First-principles data

Crystal, Symmetry, System, Theory, Remark, Result
rhombohedral LaAlO3, -, "N–Si complex (N_{O}–Si_{Al}), charge 0, C1 symmetry, local vibrational mode: the only one, mainly a stretch of Si-N", r2SCAN, "its lab check passed, but had no case like this", harmonic wavenumber ν̃ 855 cm-1; harmonic wavenumber for ²⁸Si → ³⁰Si isotopic substitution at the Si atom of the defect 853 cm-1; ν̃_harm (¹⁴N → ¹⁵N at the defect's N) 834 cm-1
α-cristobalite SiO2(101) with 4.9 single silanols per nm², -, "band of the O-H stretch of OH bonded to Hf (one mode per cell) at the reacting site after the step Hf-O-H* + AlMe3 → Hf-O-AlMe2* + CH4 (earlier: HfCl4 binds at O-H and loses Cl as HCl, then H2O replaces the grafted group's Cl with OH, releasing HCl (three times)), 1.6 nm² cell", r2SCAN+rVV10, the product may have lower forms, mean length of the bonds involved in the stretch 0.958 angstrom; longitudinal interatomic force constant (Cartesian IFC) of the bond 51.4 eV/Å²
Mo3Al, "Pm-3n, cubic", "Pt diffusion by exchange with a vacancy, Mo-site species + V_Mo pair, chemical-potential range cut off by elemental precipitation or spontaneous vacancies, stability against other compounds not imposed", optB86b-vdW on r2SCAN geometries, the same calculation in r2SCAN missed its lab check; an upper bound; diffusion in real samples may be far faster, "activation energy of diffusion with equilibrium vacancies, Mo-rich 5.54 eV; activation energy of diffusion with equilibrium vacancies, Al-rich 5.24 eV"
an adlayer of NO on Ir(100), -, 1.19 nm² cell, rev-vdW-DF2, "a forced packing, past saturation", work function at a coverage of 14.3 per nm² 5.70 eV; average Bader charge per adsorbate at a coverage of 14.3 nm⁻² -0.34 e; work function at a coverage of 15.1 per nm² 6.00 eV; average Bader charge per adsorbate at a coverage of 15.1 nm⁻² -0.33 e
gas-phase ligand exchange Rh(EtCp)(chd) + AlH3 → RhH(chd) + AlH2(EtCp), -, "chd: 1,3-cyclohexadiene", transition-state theory with Eckart tunneling on ωB97M-V//ωB97X-D3(BJ), "not checked against measurements; in ωB97M-V at 300 °C it's limited by the products' separation, so only an upper bound", log₁₀ of the rate coefficient in cm³ molecule⁻¹ s⁻¹ at 100 °C in the high-pressure limit -27.6; log₁₀ of the rate coefficient in cm³ molecule⁻¹ s⁻¹ at 200 °C in the high-pressure limit -23.1; log₁₀ of the rate coefficient in cm³ molecule⁻¹ s⁻¹ at 300 °C in the high-pressure limit -20.1; log₁₀ of the rate coefficient in cm³ molecule⁻¹ s⁻¹ at 400 °C in the high-pressure limit -18.0
alpha-Al2O3, -, "Mg–Zr complex (Mg_{Al}–Zr_{Al}), charge -1, spin 1/2, about C1 symmetry, nucleus: Al with 6 O at 1.84 to 2.01 Å, 3.52 Å from the atom with the most spin", HSE06, the isotropic part lacks core polarization, ²⁷Al isotropic hyperfine coupling constant 24.0 MHz; ²⁷Al anisotropic hyperfine constant b (A∥ = a + 2b) 1.34 MHz
polar orthorhombic HfO2, "Pca21, orthorhombic", "Al–Ta complex (Al_{Hf}–Ta_{Hf}), charge +1, spin 1/2, about C1 symmetry, nucleus: O with 1 Al at 1.96 Å and 2 Hf at 2.04 to 2.17 Å, 2.4 Å from the atom with the most spin", DD-PBE0 on HSE06 geometries, the electron may be partly the host's own, isotropic part of the ¹⁷O hyperfine tensor -28.7 MHz; anisotropic ¹⁷O hyperfine coupling constant b (A∥ = a + 2b) -27.1 MHz; eQV_zz/h at the ¹⁷O nucleus -1.88 MHz; ∫(ρ↑ − ρ↓) dV over the atom's Voronoi cell 0.161 electrons
OH on CO/Mo(110) at a precoverage of 7.1 CO/nm², -, surface cell area 1.12 nm², r2SCAN+rVV10//rev-vdW-DF2, the same calculation in rev-vdW-DF2 missed its lab check on clean surfaces, formation energy w.r.t. H2O(g) + H2(g) -1.63 eV; adsorption energy penalty vs. the clean surface (positive = weaker binding) -0.07 eV
Ru(0001) covered by a quarter monolayer of hcp-hollow O in a (2×2) structure, -, "band of the symmetric W-F stretch of F bonded to Ru and W (one mode per cell) at the reacting site after the step WF6 → WF5* + F*, cell area 1.0 nm²", r2SCAN+rVV10, the product may have lower forms, mean length of the bonds involved in the stretch 1.958 angstrom; longitudinal interatomic force constant (Cartesian IFC) of the bond 10.5 eV/Å²
a-In-Zn-O (cation ratio In:Zn = 2:1), -, "O atom (bonded to 4 In; 3.75 Å from the defect) at an O vacancy (charge +2; the missing O was bonded to 3 In; nearest metals In at 2.0 Å, In at 2.0 Å, In at 2.2 Å, In at 3.4 Å and In at 3.4 Å)", r2SCAN, "not checked against measurements; a learned potential made the glass; without the cell's charged background, about 0.2 eV higher per unit of positive charge; with the core hole its sign may differ", "O 1s binding energy shift in the initial-state approximation, relative to the O mean in the pristine film 0.01 eV; defect-induced initial-state shift in the O 1s binding energy of the same atom -0.23 eV"
4H-SiC, "P63mc, hexagonal", "C–N complex (C_{Si}–N_{C}), 4H polytype, charge -1, on the Si site with 4 C at 1.88 to 1.89 Å and the C site with 4 Si at 1.88 to 1.90 Å, atom: Si with 1 N at 1.77 Å and 3 C at 1.88 to 1.89 Å, 1.8 Å from the defect", HSE06 ΔSCF on r2SCAN geometries, such values missed their lab check; the frozen core may make Si's shifts 10 to 20% too large, Si 2p binding energy shift with respect to the corresponding site in the pristine bulk -0.01 eV; Si 2p BE shift referenced to the mean over Si sites in the pristine host 0.01 eV
cubic Y2O3, -, "Ge–vacancy complex (Ge_{Y}–Vac_{O}), charge state -3, at the Y site coordinated by 6 O at 2.25–2.33 Å", r2SCAN, "such values missed their lab check, which had only other elements", "Y 3d XPS binding energy shift from the pristine host (initial-state approximation, one atom 4.2 Å away from the defect center) -0.93 eV; Y 3d XPS binding energy shift from the pristine host (initial-state approximation, one atom 4.5 Å away from the defect center) -0.94 eV; Y 3d XPS binding energy shift from the pristine host (initial-state approximation, one atom 4.6 Å away from the defect center) -1.08 eV"
gas-phase dissociative electron attachment e⁻ + Si(nBu)F3 → SiF3⁻ + nBu, -, -, CCSD(T)//ωB97X-D3(BJ), not checked against measurements, thermodynamic energy threshold E_thr at 0 K 1.86 eV
Si, -, "Au–Si complex (Au_{Si}–Si_{i}), total spin moment of 1 μB in the 0 charge state and 0 μB in the -1 charge state, with a metastable structure in the 0 charge state", HSE06, it has rearranged away from the named sites; one charge is never the lowest (negative U); one vibration describes it poorly; such values missed their lab check, "HR factor, q = 0, starting at the q = -1 geometry 49; effective phonon frequency ħΩ for charge state 0 in the 0/-1 configuration coordinate diagram 7 meV; HR factor, q = -1, starting at the q = 0 geometry 35; effective phonon frequency ħΩ for charge state -1 in the 0/-1 configuration coordinate diagram 10 meV; full width at half maximum of the emission band at 0 K for electron capture at charge 0 0.07 eV"
ordered Hf0.5Zr0.5O2, "Pc, monoclinic", "F–Si complex (F_{O}–Si_{Hf}), polar orthorhombic phase, Hf and Zr in alternate (001) planes, charge +1, at a 3-fold site of O, C1 symmetry, atom: the defect's F, with 1 Hf and 1 Zr as neighbours", r2SCAN, -, Hf–F–Zr bond angle 133 degrees
cubic In2O3, -, "substitutional Na on the In site, S6 geometry, q = -2", PBEsol at r2SCAN's lattice, -, average distance between the defect Na atom and 6 neighboring O atoms 2.332 angstrom